Simulation summary

Au5 V1 [#65] by r²SCAN -> G 33 GPa, elastic modulus 92 GPa
CuSCN [P63mc] by r²SCAN -> G 16 GPa, elastic modulus 45 GPa